First-principles data

compound & system & functional & remark & oxygen-17 quadrupolar coupling C_Q [MHz] \\
\hline
low-density non-crystalline InGaZnO$_{4}$ (mass density 4.75 g/cm³) & O atom (bonded to 2 Ga and 1 Zn; 3.48 Å from the defect) at interstitial H (charge +1; as a hydroxyl; nearest metals Zn at 2.5 Å, In at 2.6 Å, Ga at 2.6 Å, Zn at 2.6 Å and Zn at 2.8 Å) & LAK on r2SCAN geometries & such values missed their lab check; a learned potential made the glass; includes a lasting rearrangement of the glass; the sign means little, as η is near 1 & 3.74 \\